Computed values

## Ti4SnSiC2 [P-6m2]
PET-OMat-S (machine-learned potential) results
bulk modulus K: 147 GPa

## Ta₄Li₃CsSe₁₂ [Im3̄]
r²SCAN results
remark: doubtful: the gap is so narrow that the bands may be crossed or inverted
calculated band gap: 0.09 eV

## AuPt₆Fe [I4/mmm]
r²SCAN results
mean density of states in a window of roughly ±0.4 eV centred on E_F: 0.985 states/eV per atom
highest spin magnetic moment among all atomic sites: 3.539 Bohr magnetons

## Zr2Hf2PtSe10 [P3m1]
LDA results
remark: doubtful: the gap is so narrow that the bands may be crossed or inverted
calculated band gap: 0.09 eV

## BiSnPd₂Au [P3m1]
SCAN+rVV10 results
reflectivity R(λ = 589 nm): 68.75 %
refractive index at 589 nm: 2.458
extinction coefficient at 589 nm: 4.416
refractive index at 193 nm: 0.909
extinction coefficient at 193 nm: 1.555

## C₄H₆N₄O₃Se₂ [P1̄]
r²SCAN+D3(BJ) results
remark: doubtful
directionally averaged hole effective mass (harmonic mean): 5.854 m0

## Zr2CrAg [P4/mmm], +2% biaxial strain in the (001) plane
vdW-DF3-opt2 results
calculated band gap: 0.00 eV

## AlPtCuRu [F4̄3m]
GGA-PBEsol results
mean Fermi speed: 2.545 10⁵ m/s
degree of spin polarisation around E_F: -12.47 %

## scheelite-type BaWO4 [I41/a], +6.75% shear strain between [001] and [110]
GGA-PBEsol results
total energy per atom referenced to zero strain: 6.227 meV/atom
shear stress: 1.768 GPa

## FeIr3 [Pm-3m]
PET-OMat-S (machine-learned potential) results
volume: 13.9 A^3/atom

## Pb₆Ir₇Y₄ [Im3̄m], uniaxial strain ε = -0.5% along [001]
HSE06 results
calculated band gap: 0.00 eV

## Ti4InAs3 [P63/mmc], +1% biaxial strain in the (11-20) plane
mBEEF results
mean density of states in a window of roughly ±0.4 eV centred on E_F: 0.661 states/eV per atom

## Sc₂CaO₄ [Fd3̄m]
CAM-B3LYP results
calculated band gap: 8.78 eV

## Hf₂OCl₅ [I4/mmm], under biaxial strain of -2% in the (001) plane
PET-OMat-S (machine-learned potential) results
volume: 26.8 A^3/atom

## Al₇AsSb₆ [I4̄m2]
HSE06 results
calculated band gap: 1.56 eV

## In₃NP₂ [P3m1], under biaxial strain of +0.8% in the (0001) plane
GGA-PBEsol results
total energy per atom referenced to zero strain: 1.040 meV/atom
average in-plane stress (tensile positive): 1.047 GPa